Calculated properties

Within SevenNet-l3i5 (machine-learned potential), the (100) surface of BaIrRhB2 [I-4m2] (3.9 Å film) is found to have a surface energy γ of 1.20 J/m². the LaAuInGa2(100) surface [Imm2] (8.7 Å film) was studied in PET-OMat-S (machine-learned potential), where its surface energy γ equals 0.74 J/m². The (110) surface of BaScAuTe3 [Cmcm] (8.3 Å film) was studied in r2SCAN meta-GGA (remark: doubtful: it includes the strain energy of another functional's geometry), where its surface energy γ equals 0.38 J/m². Within GGA-PBEsol, the (010) surface of Ga4AlP3Sb2 [Cm] (8.1 Å film) is found to have a surface energy γ of 0.67 J/m². the Hf2NbGe(110) surface [P4/mmm] (7.4 Å film) was studied in GGA-PBEsol, where its surface energy γ equals 1.86 J/m². the Rh8Al(110) surface [I4/mmm] (5.7 Å film) was studied in HSE06 hybrid DFT (remark: doubtful: it includes the strain energy of another functional's geometry), where its surface energy γ equals 2.22 J/m². the MgAg2GeO4(100) surface [I-4] (7.5 Å film) was studied in MACE-MPA-0 (machine-learned potential), where its surface energy γ equals 0.87 J/m². Within DFT-LDA, the LaRu2GeP(100) surface [I4mm] (6.2 Å film) (remark: doubtful: it includes the strain energy of another functional's geometry) is found to have a surface energy γ of 2.08 J/m².